Calculated properties

* Rb2AgC2N2 (P-1, No. 2): DFT-r2SCAN formation enthalpy -0.09 eV atom⁻¹
* GdLuAl6 (Fm-3m): DFT-r2SCAN formation enthalpy -0.43 eV atom⁻¹